Simulation summary

Task: estimate the r²SCAN result for Zr$_7$LaSi$_4$ (Immm, no. 71) (close dopant pair).
Answer: density of states within about 0.4 eV of the Fermi energy 0.707 states/eV per atom and defect pairing energy (negative when pairing is favourable) -0.225 eV

Task: estimate the GGA-PBEsol result for ordered Ir$_2$Te$_{1.25}$S$_{1.75}$ (P1, no. 1).
Answer: volume per atom 18.5 Å³/atom